## otherwise clean Ge (001)-2×1 surface with −3.0% in-plane lattice strain, reaction BH2* → BH* + H* (decomposition of an adsorbed fragment; the group's H moves to a surface Ge atom that is two bonds from its site, and its B atom bonds to a surface Ge atom that is bonded to its site) at the two atoms of one dimer (Ge-BH2 and Ge-H), A = 2.41 nm² per surface cell
r2SCAN+rVV10 results
remark: the surface rearranged as it relaxed
zero-point correction to the activation barrier: -0.11 eV
zero-point correction to the reaction energy: -0.05 eV